Calculated properties

SiP, isolated sheet, cell parameters taken from GeP
functional: LAK
ionization potential: 6.11 eV

GeS, isolated sheet
functional: PBE
remark: doubtful: it relaxed to a cell whose proportions differ from the given one's by over 8%
ionization potential: 5.08 eV